Computed values

HSE06 hybrid DFT run on ordered W0.5Mo0.5 [No. 38], (0 1 0) surface, 8.9 Å thick film finished: E_vac − E_F = 4.8 eV
PBEsol+DMFT run on VMnRuCo [No. 216], (1 1 0) surface, 6.2 Å thick film finished: largest screened d-shell local moment in the paramagnetic phase = 3.842 μB, largest unscreened (instantaneous) d-shell local moment = 3.949 μB
HSE12s run on Ag9Cu [Pmmm] finished: calculated bandgap energy = 0.0 eV
r²SCAN+rVV10 run on Hf3ZrS2Se6, sheet finished: IP = 6.0 eV
HSE06 hybrid DFT run on Ge9C [Imm2], (100) surface, 3.8 Å film finished: EA = 4.1 eV
r²SCAN+SOC run on Hf3Zr3CN3 [No. 8], neutral V(N) center (site 1 of 3), 30-atom supercell, elemental reference states (remark: doubtful: it includes the strain energy of another functional's geometry) finished: energy of formation = 3.9 eV
r2SCAN meta-GGA run on Ba3Ru2O7 [No. 139], neutral V(Ba) center (12-fold site), 24-atom simulation cell finished: density of states within about 0.4 eV of the Fermi energy = 0.270 states/eV per atom, spin polarization around the Fermi energy = -8.47 %, highest spin moment of any atom = 1.444 μB
r2SCAN meta-GGA run on In6NPAs4 [C2] finished: lattice parameter a = 5.897 Å, unit-cell parameter b = 17.53 Å, unit cell dimension c = 5.899 Å
DFT (PBEsol) run on 4H-silver [No. 194], Mo(Ag) center (site 1 of 2), substitution level 1/36 finished: density of states within about 0.4 eV of the Fermi energy = 0.326 states/eV per atom, spin polarization around the Fermi energy = -4.28 %
DFT (PBEsol) run on RhIn5 [No. 51], Tl(In) center (site 2 of 4), substitution level 1/20 finished: ΔE_sub = 0.1 eV
HSE06 hybrid DFT run on HfZrCSi [No. 123], (1 1 0) surface, 7.5 Å thick film (remark: doubtful) finished: E_vac − E_F = 4.7 eV
DFT (PBEsol) run on Ru4IrPtNi2Al8 [No. 42] finished: formation energy per atom = -0.8 eV per atom
DFT (PBEsol) run on V4Pd3AuNi16 [No. 215] finished: volume = 12 A^3/atom
DFT (PBEsol) run on ZrAg2 [No. 139], (1 0 0) surface, 3.5 Å thick film finished: density of states within about 0.2 eV of the Fermi energy = 0.715 states/eV per atom
vdW-DF2 run on Hg2Zn3S3Te2 [Cm] finished: volume = 29 A^3/atom
DFT-LDA run on Ru5Sn7 [No. 107] finished: density of states within about 0.4 eV of the Fermi energy = 0.723 states/eV per atom